DFT results

Crystal & Method & Remark & Calculated Tauc-plot optical bandgap [eV] \\
\hline
non-crystalline Se$_{0.47}$Te$_{0.39}$Ge$_{0.14}$ & r2SCAN with HSE06's shift & a learned potential made the glass; this method failed a lab check: Tauc gap, between like materials & 0.979 \\